Simulation summary

Q: What does GGA-PBEsol give for ordered Ge1.5Si1.5N4 [#6]?
A: The theoretical energy gap is 3.2 eV.

Task: estimate the r²SCAN result for Hf5Nb3C8 [#123] (P4/mmm site ordering, fraction of unlike pairs = 17%).
Answer: theoretical energy gap 0.0 eV

Task: estimate the GGA-PBEsol result for MgLa2TiO6 [#14] (+1.5% shear, axes [010] and [100]).
Answer: theoretical energy gap 3.2 eV

Task: estimate the r²SCAN result for WN [#194] (+3% (0001) biaxial strain, out-of-plane dimension fixed).
Answer: theoretical energy gap 0.0 eV